Q: What does HSE06@PBE give for a sheet of Sb4Te3S3?
A: The calculated band gap is 1.10 eV.

Q: What does GGA-PBE give for Ca$_4$CTeI$_2$ [C2/m]?
A: The lowest optical phonon at the zone centre (negative if imaginary) is 50.65 cm⁻¹.

Q: What does GGA-PBE give for a (010)-oriented surface of ZrTiSi$_2$ [Pmn2$_1$] (film thickness 20.3 Å)?
A: The mean distance to the nearest neighbour is 2.530 Å, the distance between the film's outermost nuclei is 18.76 Å and the shortest distance between two atoms is 2.416 Å.

Task: estimate the PET-OMat-S (machine-learned potential) result for a (100)-oriented surface of Cs$_2$TiBrICl$_4$ [I4mm] (film thickness 7.4 Å).
Answer: surface energy 0.05 J/m²

Q: What does PET-OMat-S (machine-learned potential) give for In$_4$GaPAs$_4$ [Cm]?
A: The volume is 27.9 Å³ per atom.

Task: estimate the GGA-PBE result for the (010) surface of orthorhombic NiGe [Pnma] (6.9 Å film) (remark: doubtful: it includes the strain energy of another functional's geometry).
Answer: surface energy 1.42 J/m²

Q: What does HSE06@PBE give for a (010)-oriented surface of BiSbSe$_3$ [Cc] (film thickness 11.2 Å)?
A: The ionization energy is 5.30 eV.

Task: estimate the HSE06@PBE result for a (110)-oriented surface of thortveitite-type magnesium pyroarsenate (film thickness 5.1 Å) (remark: doubtful: the cells may differ in a second way, such as a distortion that only some of them made, so their differences needn't come from the stated change).
Answer: calculated smallest direct gap 5.375 eV

Task: estimate the LDA result for PbCaZr$_2$O$_6$ [I$\bar{4}$2m].
Answer: formation energy -3.32 eV per atom

Q: What does PBE0@PBE give for a neutral Sn-on-Ge antisite in Cd2SnGeO6 [R3] (40-atom cell)?
A: The calculated widest gap near the Fermi level is 3.368 eV and the calculated gap between filled and empty levels is 3.368 eV.

Q: What does GGA-PBEsol give for a neutral Co vacancy in Co2P [I4/mmm] (under +1.5% of biaxial strain in the (001) plane, 24-atom cell)?
A: The density of states within about 0.4 eV of the Fermi level is 0.632 states/eV per atom.

Q: What does GGA-PBEsol give for a (100)-oriented surface of lithium tantalate [Cmcm] (film thickness 9.9 Å)?
A: The mean distance to the nearest neighbour is 1.894 Å, the distance between the film's outermost nuclei is 9.178 Å and the shortest distance between two atoms is 1.786 Å.